monoclinic HfO2 (No. 14), Ti_i center, charge +1, spin 1/2, about Ci symmetry, nucleus: Hf with 7 O at 2.05 to 2.24 Å, 2.96 Å from the atom with the most spin, mean of 2 alike; PBEsol on HSE06 geometries (remark: hardly checked against measurements for such a metal; the isotropic part lacks core polarization); ¹⁷⁷Hf Fermi contact hyperfine interaction: -4.65 MHz; axial part (A∥ − A_iso)/2 of the ¹⁷⁷Hf hyperfine tensor: 1.65 MHz